Calculated properties

harmonic transition-state theory on optB88-vdW//rev-vdW-DF2 run on Mo(CO)(NO)* → Mo(NO)* + CO* on Mo(321) (remark: the same calculation in rev-vdW-DF2 missed its lab check on barriers; a ligand is bound by another atom than usual; a lower path, on which other bonds change too, may exist) finished: log10 kb (s⁻¹ per site, unit coverages) at 300 °C = 8.6
transition-state theory on HSE06-D3(BJ)//r²SCAN+rVV10 (no better than guessing on published processes) run on Cu₂O(100) (native Cu oxide model, 5.6 bridging OH/nm²) vs. a-SiO₂ (4.1 OH/nm²), initial uptake of dichlorobis(cyclopentadienyl)hafnium with no inhibitor, precursor pressure at the surface 10 Pa (remark: r2SCAN+rVV10 missed its lab check on sticking probabilities; first steps on ideal surfaces, not a film's selectivity; one patch of a glass that a learned potential made; the reference surface relaxed to a lower form; the slab has a lower form; this approach missed its lab check on selectivity; uptake on SiO2 may be too low) finished: log10 of the uptake rate on oxidised Cu over that on SiO₂ at 250 °C = 2.8, log10 of the uptake rate on oxidised Cu over that on SiO₂ at 350 °C = 3.3